Simulation summary

* OH/H-terminated Si(100)-(2×1), one OH and one H per dimer, with the OH groups all on one side of the row, etch step (*Si)2(*SiH)Si(OH) + H2O(g) → (*Si)2Si(OH)2 + *SiH2 (H2O breaking the Si-Si dimer bond), surface area of 1.18 nm² per cell: transition-state theory on rev-vdW-DF2//r²SCAN+rVV10 (remark: r2SCAN+rVV10 missed its lab check on barriers) log10 of the reaction rate per free site (s⁻¹) from the gas at 1 Torr and 25 °C -12.3, log10 of the reaction rate per free site (s⁻¹) from the gas at 1 Torr and 250 °C -6.4, log10 of the reaction rate per free site (s⁻¹) from the gas at 1 Torr and 600 °C -3.1, base-10 logarithm of the forward rate constant in s⁻¹ at 25 °C, with the adsorbed state as the initial state -11.1, base-10 logarithm of the forward rate constant in s⁻¹ at 250 °C, with the adsorbed state as the initial state -1.3, base-10 logarithm of the forward rate constant in s⁻¹ at 600 °C, with the adsorbed state as the initial state 4.0